DFT results

We ran r2SCAN on r2SCAN+rVV10 geometries on intact adsorbed MoO2Cl2 on hydroxylated monoclinic HfO2(-111), with 2.3 terminal OH and 2.3 bridging OH per nm² (coverage 0.76 per nm²) and found that its shift of the vacuum level by the adsorbate (relative to the adsorbate-free surface) is 0.51 eV. When intact adsorbed pyrrole on (101)-oriented α-cristobalite SiO<sub>2</sub> with a single-silanol surface concentration of 4.9 × 10¹⁴ cm⁻² (adsorption density 0.61 nm⁻²) is calculated with r2SCAN on r2SCAN+rVV10 geometries, the shift of the vacuum level by the adsorbate (relative to the adsorbate-free surface) is -0.08 eV. We ran r2SCAN on r2SCAN+rVV10 geometries on reacted 2,2,6,6-tetramethyl-3,5-heptanedione (enol) (turned into C11H21O2 (with H from the slab, on Si)) on hydrogen-passivated Si(100)-2×1 surface with a single H on every dimer atom (adsorption density 0.42 nm⁻²) (remark: other products may be lower) and found that its shift of the vacuum level by the adsorbate (relative to the adsorbate-free surface) is -0.10 eV. We ran r2SCAN on r2SCAN+rVV10 geometries on reacted HF (split into F (on Al) and H (on O)) on amorphous Al<sub>2</sub>O<sub>3</sub> surface at a coverage of 7.2 OH per nm² (adsorption density 0.90 nm⁻²) (remark: one small patch, and a learned potential made the glass; the surface is metastable, as it has a lower form; other products may be lower) and found that its shift of the vacuum level by the adsorbate (relative to the adsorbate-free surface) is -0.08 eV. We ran r2SCAN on r2SCAN+rVV10 geometries on intact adsorbed GaMe3 on amorphous InGaZnO<sub>4</sub> surface at a coverage of 6.9 OH per nm² (adsorption density 0.86 nm⁻²) (remark: one small patch, and a learned potential made the glass; the surface is metastable, as it has a lower form; at best metastable, as a reacted form is lower) and found that its shift of the vacuum level by the adsorbate (relative to the adsorbate-free surface) is 0.35 eV.